Calculated properties

Calculations on the reaction O-H* + MoOF4 → O-MoOF3* + HF at a full inhibitor layer of acetic acid (bound by AcOH + OH* → C2H3O2* + H2O; 3.4 per nm²) on amorphous SiO2 with 4.1 OH per 100 Å² of surface (1.45 nm² cell) with r²SCAN+rVV10 (remark: one patch of a glass that a learned potential made; the slab has a lower form) yield a reacting H···F separation at the transition state of 1.02 Å, a reacting Mo···O separation at the transition state of 2.16 Å, a reacting O···H separation at the transition state of 1.37 Å and a reacting Mo···F separation at the transition state of 2.43 Å.

With PBE0-D3(BJ)/SMD//B3LYP-D4, we obtain for the aqueous reaction Cl2 + Ga(OH)2(AsH2)(H2O) → AsH2Cl + GaCl(OH)2(H2O) (undissociated molecules at 1 mol/L in pure water, no explicit solvent) (remark: checked against only a few measurements) a Gibbs free energy of reaction at 25 °C of -272.1 kJ/mol.

Calculations on Si-terminated IrSi(011) with adsorbed cyclo[CH2CH2CH2CHCH] (axes b < a < c) with rev-vdW-DF2 yield a d(C_ads–Si_surf), shortest of 1.94 Å and a longest carbon-carbon bond length in the adsorbate of 1.59 Å.

With r²SCAN+rVV10, we obtain for PH3 on hydroxylated α-Al2O3(0001) with 15.3 bridging OH per nm² (coverage 0.73 per nm², intact) a nearest nonbonded approach of adsorbate P to surface O of 2.90 Å and a largest change in P-H bond length on adsorption of -0.005 Å.

With r²SCAN, we obtain for an O atom (bonded to 2 Ga and 1 Zn at 1.84 to 1.99 Å) in a-InGaZnO4 cooled at a rate of 270 × 10¹² K/s (defect-free, quenched sample 5) (remark: such values missed their lab check; a learned potential made the glass) a ¹⁷O NMR quadrupolar coupling parameter C_Q of 4.23 MHz and a quadrupolar asymmetry of 0.56.

With r²SCAN+rVV10, we obtain for the reaction RuO4 → RuO4* (in which the surface's Si-N bond parts) at a full inhibitor layer of trichloro(propyl)silane (bound by Si(nPr)Cl3 + H* → SiC3H7Cl2* + HCl; 2.6 per nm²) on amorphous Si3N4 with 4.3 NH2 and 4.3 NH per nm² (1.16 nm² cell) (remark: not checked against measurements; from a constrained structure, not a true saddle; its edge-sharing tetrahedra may be unusually reactive; its electronic state is in doubt; one patch of a glass that a learned potential made; the slab has a lower form) a ΔE‡ relative to the separated reactants of 3.54 eV, a ΔE‡ (from the adsorbed state) of 4.00 eV and a shift of the transition-state energy by the inhibitor, inhibited less uninhibited surface, each at its best site of 3.14 eV.

With r²SCAN+rVV10, we obtain for Pca2_1 ZrO2:(Gd,Ga) with 6.25% Gd and 6.25% Ga on the cation sublattice and 3.12% charge-compensating V_O on the O sublattice (stress-free, one quasi-random Zr28Gd2Ga2O62 cell) an ECN of Gd of 6.7, a d_mean(Gd), bond length of 2.306 Å, an ECN of Zr of 6.5, a d_mean(Zr), bond length of 2.138 Å, an ECN of Ga of 4.9 and a d_mean(Ga), bond length of 1.957 Å.

With optB88-vdW//rev-vdW-DF2, we obtain for the reaction Cu(acac)2* → Cu(acac)* + acac* on Al-terminated θ-CuAl2(001) precovered with 15.9 Al per nm² (1.83 nm² cell, acac: acetylacetonate) (remark: the same calculation in rev-vdW-DF2 missed its lab check on clean surfaces' barriers; a bond is so stretched that an adsorbate may be little more than its pieces; an adsorbed state may be short-lived; it may split as it lands; the saddle is mainly another motion than the bond's breaking) an intrinsic activation energy of the surface step, from the adsorbed reactant of 0.01 eV.

With B2GP-PLYP-D3(BJ)//ωB97X-D3(BJ), we obtain for the splitting of a free SiF2I2 molecule into neutral SiF2I and I fragments (remark: not checked against measurements) a bond cleavage energy at 0 K of 3.15 eV.

With LDA on r²SCAN+rVV10 geometries, we obtain for an isolated slab of 6 cation layers cut parallel to the (-201) plane of β-Ga2O3 (space group C2/m) (indexed on a 12.2 × 3.0 × 5.8 Å cell, 2×1 cell, with 1 × (O replaced by 2 F) on each face per 45 Å² cell) (remark: not checked against measurements) an E_surf (mean of both faces, relative to the crystal and free HF and H2O at 0 K) of 0.5 J m-2, an energy relative to the bulk β (C2/m) phase and free HF and H2O at 0 K of 108.4 meV per cation, a reaction energy relative to the bare film per O replaced by 2 F, consuming HF and releasing H2O (negative if favorable) of -1.708 eV and a magnitude of the vacuum-level step across the film of 0.00 eV.

Calculations on aqueous-phase scission of the silicon–germanium bond in SiH(SiH3)2-GeH3 (a molecular model for SiGe) by the HF2⁻ ion (3 further explicit waters, etchant at 1 mol/L, associative path) with B3LYP-D4/C-PCM (remark: this method missed its lab check; a lower path may exist; ωB97M-V's barriers for Ge and SiGe are far above those from measured etch rates) yield a Gibbs free energy rise ΔG (25 °C, between the two barrier-defining points of ωB97M-V) of 123.4 kJ/mol.

With optB88-vdW//rev-vdW-DF2, we obtain for SiCl2I2 on tetragonal WSi2(112) with Si termination (remark: the same calculation in rev-vdW-DF2 missed its lab check on binding energies; an adsorbate has partly split) a G_ads (harmonic), 10 Pa, 200 °C of -0.54 eV, a G_ads (harmonic), 10 Pa, 300 °C of -0.29 eV and a G_ads (harmonic), 10 Pa, 400 °C of -0.05 eV.

With r²SCAN+rVV10, we obtain for the reaction SiHCl2* → SiHCl* + Cl* (decomposition of an adsorbed fragment; the group's Cl moves to a surface Ge atom that is three or more bonds from its site, and its Si atom bonds to a surface Ge atom that is two bonds from its site) at the two atoms of one dimer (Ge-SiHCl2 and Ge-H) on otherwise clean Si(001)-(2×1) with all first-layer atoms being Ge (2.36 nm² cell) (remark: this method missed its lab check on barriers; a state with two lone dangling bonds may have a lower, spin-polarized form) an activation energy barrier (Ea) of 0.87 eV and a reverse barrier height Eb,rev of 0.61 eV.

With rev-vdW-DF2, we obtain for H adatom on Ru(0001) already carrying 7.9 CO species/nm² (1.02 nm² cell) (remark: this method missed its lab check on clean surfaces) a ΔEf (vs. H2(g)) of -0.51 eV and a change in adsorbate binding energy from the clean surface (positive = weakened, negative = strengthened) of 0.10 eV.

Calculations on the aqueous oxidation of the Ge-Si bond of Ge(SiH3)(OH)2-SiH3 (a cluster model of SiGe) by H2O2 with NH3 (3 further explicit waters, etchant at 1 mol/L, its parts already together, multistep oxidation) with LC-ωPBE-D3(BJ)/SMD//B3LYP-D4 (remark: this method missed its lab check; the change with temperature is unreliable; ωB97M-V's barriers for Ge and SiGe are far above those from measured etch rates) yield a log10(k_Eyring/s⁻¹) per bond at 80 °C with 1 mol/L pre-associated etchant of -4.6.

Calculations on the reaction N-H* + MoO2Cl2 → N-MoO2Cl* + HCl (first ligand exchange) on AlN(10-10) with Al-NH2 and N-H surface groups, one on each top Al and N atom (0.93 nm² cell) with ωB97M-V//r²SCAN+rVV10 (remark: r2SCAN+rVV10 missed its lab check on barriers; a lower path may exist) yield a transition-state energy relative to the adsorbed state of 0.87 eV, a ΔETS with reactants at infinite separation as reference of -0.81 eV, an Ea,rev (from adsorbed products) of 0.56 eV and a maximum uphill energy along the full pathway through desorption, from any state to any later one of 1.42 eV.